First-principles data

At the HSE06 hybrid DFT level, Ga1 Ge1 Li1 P2 S2 Zn1 [P-4] shows a net magnetic moment of 0.00 μB/atom.